First-principles data

r2SCAN with hybrid band edges run on a-Sc0.6Si0.4O1.7/4H-SiC (remark: a learned potential made the glass) finished: valence band offset (4H-SiC relative to Sc0.6Si0.4O1.7) = 2.50 eV
r2SCAN with HSE06 band edges run on Ru3Ni gate on a-ZrO2 (remark: a learned potential made the glass; doubtful) finished: barrier height ΦBp = 3.441 eV
r2SCAN with HSE06 band edges run on crystalline TaC gate on a-Al2O3, interfacial oxygen 4.5 nm⁻² (remark: a learned potential made the glass; doubtful) finished: barrier height ΦBp = 2.377 eV
r2SCAN with HSE06 band edges run on IrW on amorphous SiO2 (remark: a learned potential made the glass; doubtful) finished: barrier height ΦBp = 4.883 eV
r2SCAN with HSE06 band edges run on AgNb gate on a-Al2O3 (remark: a learned potential made the glass; doubtful) finished: barrier height ΦBp = 4.332 eV
r2SCAN with hybrid band edges run on a-Zr0.6Ba0.4O1.16N0.29/GaN (remark: a learned potential made the glass) finished: valence band offset (GaN relative to Zr0.6Ba0.4O1.16N0.29) = -0.221 eV
r2SCAN with HSE06 band edges run on largely disordered Zr3Rh on amorphous HfSiO4 (remark: a learned potential made the glass; doubtful) finished: barrier height ΦBp = 4.783 eV
r2SCAN with HSE06 band edges run on crystalline TaW on amorphous HfO2 (remark: a learned potential made the glass; doubtful) finished: barrier height ΦBp = 3.972 eV